Calculated properties

Crystal; Theory; Remark; Result
NH2* dissociation to NH* + H* on Ni-terminated δ-Ni2Si(100) (cell axes ordered b < a < c); rev-vdW-DF2; -; "N–H distance in the transition state, breaking bond 1.49 Å; magnitude of the imaginary vibrational wavenumber at the saddle point, slab kept rigid 1013 cm-1; total net Bader charge of the adsorbed species in the TS geometry -0.89 e; zero-point energy correction to the forward activation energy -0.18 eV"
the gas-phase dissociative electron attachment e⁻ + MoMeF5 → MoMeF4⁻ + F; CCSD(T)//ωB97X-D3(BJ); "not checked against measurements; some of this molecule's thresholds have a large triples correction"; minimum energy thermochemically required for the reaction at 0 K 0.36 eV